{"formula": "TaVN2", "sg": "P31m", "xc": "PBEsol", "remark": "without LO-TO splitting", "highest phonon wavenumber at q = 0 (without LO–TO splitting) [cm⁻¹]": 707}
{"formula": "1T-titanium ditelluride", "case": "+1% uniaxial strain along [1-100]", "xc": "LDA", "remark": "without LO-TO splitting", "highest phonon wavenumber at q = 0 (without LO–TO splitting) [cm⁻¹]": 276}
{"formula": "Ru3Co2Al5", "sg": "P2/m", "xc": "PBEsol", "remark": "without LO-TO splitting", "highest phonon wavenumber at q = 0 (without LO–TO splitting) [cm⁻¹]": 396}
{"formula": "IrGe2", "sg": "I4/mcm", "xc": "PET-OMat-S (machine-learned potential)", "remark": "without LO-TO splitting", "highest phonon wavenumber at q = 0 (without LO–TO splitting) [cm⁻¹]": 251}